DFT results

compound & case & functional & remark & calculated band gap (counting any defect levels) [eV] \\
\hline
monoclinic (P21/c) Hf0.25Zr0.75O2 with Ge on 6.25% of the cation sites & stress-free, one quasi-random Zr23Hf7Ge2O64 cell & r2SCAN+rVV10 & not checked against measurements & 4.11 \\